Calculations on the (010) α-Bi2Pd surface (6.5 Å thick film) with DFT (PBE) yield a specific surface energy of 0.54 J/m2. Calculations on the (100) Re1 Ta1 surface [Cmmm, #65] (9.4 Å thick film) with r2SCAN+SOC yield an E_vac − EF of 3.99 eV. With GW (G0W0 from PBE), we obtain for Au3 Cs1 S2 [P-3m1, #164] a theoretical band-gap energy of 3.26 eV. With PBE+D3(BJ), we obtain for Nb1 Se2 [P63/mmc, #194] a ΔEf of -0.87 eV/atom.